{"formula": "Sc₅YS₆", "sg": "C2/m, #12", "xc": "DFT (r2SCAN)", "lattice parameter a [Å]": 6.453, "unit-cell edge length b [Å]": 11.16, "length of lattice vector c [Å]": 6.452}